DFT results

At the DFT (PBEsol) level, MnFeNi2 (I-4m2) shows an electronic density of states near the Fermi level (within about 0.4 eV) of 1.474 states/eV per atom, a spin polarization ratio near the Fermi energy of 3.75 % and a maximum atom-resolved spin moment of 0.820 μB. According to r2SCAN+D3(BJ)-ATM+SOC, the (100) face of HfTi2 (C2/m) (10.6 Å thick layer) has an E_vac − E_F of 3.46 eV. At the PET-MAD-S 1.6 (machine-learned potential) level, the (110) face of ZrTi2N3 (I4/mmm) (4.4 Å thick layer) shows a surface energy per unit area of 1.51 J/m2. At the rigid-ion Morse (force field) level, GeSiO4 (Pmn21) shows a mean atomic volume of 8.9 Å³ per atom. According to DFT (PBEsol), a neutral Cu vacancy in Ti2CuAl (Pmmm) (32-atom cell, chemical potentials of the pure elements) has a formation energy of 2.15 eV. According to MS2, a Nb atom occupying a Mo lattice site in WMoGeSi3 (P4mm) (substitution level 1/4) (remark: doubtful: it includes the strain energy of another functional's geometry) has an energy of substitution of 0.04 eV. According to PET-OMat-S (machine-learned potential), a Sn atom occupying an Al lattice site (site 1 of 4) in Ti2NbAl9 (C2/m) (substitution level 1/18) has an energy of substitution of 0.86 eV. According to SevenNet-0 (machine-learned potential), Ga2Al3NP4 (Cm) has a Debye temperature derived from elastic moduli of 416.9 K. According to PET-OMat-S (machine-learned potential), a neutral In vacancy (site 5 of 6) in In4As3Sb (Cm) (32-atom cell, chemical potentials of the pure elements) has a formation energy of 2.50 eV. According to PET-MAD-S 1.6 (machine-learned potential), a neutral Hf vacancy (13-fold site) in Hf2V2GeSi (P4mm) (24-atom cell, from the pure elements) has a formation energy of 4.20 eV. According to PET-OMAD-S (machine-learned potential), the (11-20) face of O3-sodium cobalt oxide (R-3m) (4.4 Å thick layer) has a surface energy per unit area of 1.69 J/m2. At the DFT (PBE) level, an ultrathin sheet of AlGaCl6 shows an E_vac − E_CBM of 3.87 eV.